First-principles data

The reaction HfCl4 → HfCl3* + Cl* at a full inhibitor layer of isopropanol (bound by iPrOH + OH* → C3H7O* + H2O; 5.0 per nm²) on amorphous HfO2 with 6.7 OH per 100 Å² of surface (1.19 nm² cell) was studied in r2SCAN+rVV10 (remark: not checked against measurements; from a constrained structure, not a true saddle; one patch of a glass that a learned potential made), where its apparent activation energy relative to the separated reactants equals 0.64 eV, its activation energy E_a referenced to the adsorbed state equals 1.09 eV and its shift of the transition-state energy by the inhibitor, inhibited less uninhibited surface, each at its best site equals 2.91 eV. The reaction Mo(CO)3(cht·H)* + H2 → MoH(CO)3(cht·H)* + H* (with that H on an atom that held the fragment) on amorphous WO3 with 4.1 OH per nm² (a model of tungsten's native oxide), carrying the product of O-H* + Mo(cht)(CO)3 → O-Mo(CO)3(cht·H)* (1.46 nm² cell, gas at 10 Pa) was studied in transition-state theory on optB88-vdW//r2SCAN+rVV10 (remark: not checked against measurements; a lower path may exist; an unconfirmed saddle; one patch of a glass that a learned potential made; the precursor's own reaction is doubtful; with estimated vibrations), where its log10 of the forward rate constant from the adsorbed state (s⁻¹) at 250 °C equals -1.7. The reaction Ru(tmm)(CO)3 → C7H5O3Ru* + H* (by C-H scission; Ru(tmm)(CO)3 = tricarbonyl(trimethylenemethane)ruthenium) at a full inhibitor layer of aniline (bound by aniline → C6H6N* + ½ H2; 2.7 per nm²) on bare (110) face of tungsten (1.48 nm² cell, gas at 10 Pa) was studied in transition-state theory on optB88-vdW//r2SCAN+rVV10 (remark: not checked against measurements; an unconfirmed saddle; with estimated vibrations), where its log10 of the forward rate constant from the adsorbed state (s⁻¹) at 250 °C equals -5.0. Within transition-state theory on HSE06-D3(BJ)//r2SCAN+rVV10, HfCl4 adsorbed on a full inhibitor layer of butanethiol (bound by BuSH + NH2* → C4H9S* + NH3; 3.4 per nm²) on (2×1)-reconstructed Si(100) with each dimer capped by one NH2 and one H (NH2 groups all on the same side of the row) (1.18 nm² cell) (remark: not checked against measurements; with estimated vibrations) is found to have an Arrhenius E_des for intact molecular desorption at 250 °C of 1.04 eV, a log10 of the rate coefficient for molecular desorption in s⁻¹ at 150 °C of 4.6, a log10 of the rate coefficient for molecular desorption in s⁻¹ at 250 °C of 7.0 and a log10 of the rate coefficient for molecular desorption in s⁻¹ at 350 °C of 8.6. The reaction [C6H5O3P]H* + Ru(EtCp)2 → [C6H5O3P]Ru(EtCp)* + EtCpH (Ru(EtCp)2 = bis(ethylcyclopentadienyl)ruthenium) at a full inhibitor layer of phenylphosphonic acid (bound by PhPO3H2 → PC6H6O3* + ½ H2; 4.5 per nm²), less one molecule per cell, on bare TiN(100) (1.78 nm² cell, gas at 10 Pa) was studied in transition-state theory on optB88-vdW//r2SCAN+rVV10 (remark: not checked against measurements; with estimated vibrations), where its E_a for desorption of the gaseous product (Arrhenius, 250 °C) equals 0.78 eV and its log10 of the desorption rate constant of the gaseous product in s⁻¹ at 250 °C equals 10.6. The reaction O-H* + MoO2Cl2 → O-MoO2Cl* + HCl at a full inhibitor layer of butylsilane (bound by SiH3(nBu) + H* → SiC4H11* + H2; 2.7 per nm²), less one molecule per cell, on amorphous Al2O3 with 7.2 OH per nm² (1.11 nm² cell) was studied in optB88-vdW//r2SCAN+rVV10 (remark: not checked against measurements; a higher saddle may lie on the way; an unconfirmed saddle; one patch of a glass that a learned potential made; the slab has a lower form), where its apparent activation energy relative to the separated reactants equals -0.32 eV and its activation energy E_a referenced to the adsorbed state equals 0.39 eV. Within RPBE//r2SCAN+rVV10, the reaction butanal → C4H7O* + H* (by C-H scission, with the H going to the surface's N) on clean distorted cubic-phase TaN(100) (1.54 nm² cell) (remark: r2SCAN+rVV10 missed its lab check on barriers; its electronic state is in doubt; the ideal slab's distortion is peculiar to this cell) is found to have an apparent activation energy relative to the separated reactants of 0.30 eV. Triisobutylaluminium adsorbed on a full inhibitor layer of (dimethylamino)trimethylsilane (bound by SiMe3(NMe2) + H* → SiC3H9* + C2H7N; 2.8 per nm²) on amorphous SiO2 with 4.1 OH per 100 Å² of surface (1.45 nm² cell, gas at 10 Pa) was studied in transition-state theory on HSE06-D3(BJ)//r2SCAN+rVV10 (remark: not checked against measurements; one patch of a glass that a learned potential made; the slab has a lower form; with estimated vibrations), where its log10(equilibrium coverage) of the molecularly adsorbed species at 250 °C, as a fraction of sites and with reactions neglected equals -8.5.